First-principles data

According to DFT-r2SCAN, In2CuIr2FeTi2 in P-4m2 has a paramagnetic Curie–Weiss temperature of 73 K and a maximum spin wave speed c_max of 70 km/s.
At the r2SCAN with HSE06 band edges level, a substitutional Al impurity at the Ti site in Ti3Y4GeO14 in R-3m (in the growth that favours it most) (remark: further charges may be stable) shows a defect formation energy with EF halfway between the VBM and CBM of 0.21 eV.
According to r2SCAN with HSE06 band edges, a substitutional Nb impurity at the Zr site in cubic perovskite ZrBaO3 (in the growth that favours it most) (remark: further charges may be stable) has a defect formation energy with EF halfway between the VBM and CBM of -1.40 eV.
According to DFT-r2SCAN, ScYAs in I4/mmm has a Curie temperature (Tc) of 243 K, a magnetic transition temperature from mean-field theory (MFT) of 510 K and a paramagnetic Curie–Weiss temperature of 510 K.
At the DFT-r2SCAN level, Sn4Au4Sc3 in Immm shows an Au-site Vzz of -7.72 ×10²¹ V/m², an asymmetry parameter η of the Au EFG tensor of 0.06, an Au quadrupolar coupling magnitude of 102 MHz and a highest Au NQR frequency of 51.1 MHz.
According to DFT-r2SCAN, TiMgBi2O6 in R3 has an rms vibrational amplitude of oxygen in the c direction at 298 K of 0.087 Å and a √⟨u_⊥c²⟩ of O at 298 K of 0.090 Å.
According to r2SCAN with HSE06 band edges, N on O's site in La3BO3N2 in Pnma (site 4c at 0.4 0.25 0.42, in the growth that favours it most) has a defect formation energy ΔHD,q (q = 0, EF = EV) of 1.16 eV and a defect formation energy ΔHD,q (q = -1, EF = EV) of 1.91 eV.
At the DFT-r2SCAN level, the Mössbauer hyperfine parameters of 193Ir in CaGeIrO5 in C2/c shows an Ir quadrupole splitting of 5.10 mm/s, an Ir-site Vzz of 33.0 ×10²¹ V/m² and an asymmetry parameter η of the Ir EFG tensor of 0.14.